DFT results

## baddeleyite-type HfO2, defect pair of a Si atom occupying a Hf lattice site and a Sc atom occupying a Hf lattice site
HSE06 results
μ_spin(q = +2): 3 μB
μ_spin(q = 0): 1 μB
μ_spin(q = -1): 0 μB
μ_spin(q = -2): 1 μB